DFT results

HSE06 run on N on O's site near the interface of SiO2 on Si(001), 1.3 Å into the amorphous SiO2 from interface 2, at a site bonded to 2 Si (remark: one site in one model; shallow levels aren't counted; includes a wider rearrangement of the stack) finished: charge state stable for all Fermi levels in the Si band gap = -1 e
r2SCAN run on O vacancy with added 2 F near the interface of Al-doped HfO2/SiO2 on Si(001), 0.5 Å into the amorphous SiO2 from interface 2, the first interface of SiO2 with HfO2 (remark: one site in one model; shallow levels aren't counted) finished: charge state stable for all Fermi levels in the Si band gap = 0.00 e